Calculated properties

Co6 W7 (R-3m), (10-11) surface, 12.2 Å thin film
functional: r2SCAN meta-GGA
specific surface energy: 3.57 J m-2

ordered Ba0.5Sr0.5AuSn (Imm2)
functional: DFT (PBEsol)
calculated bandgap energy: 0.00 eV

ordered Sr2Sb0.5As0.5 (P4/mmm), Ba atom occupying a Sr lattice site (Ba_Sr), 1 in every 16 substituted
functional: HSE12
DOS near E_F (about ±0.4 eV): 0.391 states/eV per atom

Cr1 Rb1 Se2 (R-3m), (11-20) surface, 7.6 Å thin film
functional: HISS
IP: 4.43 eV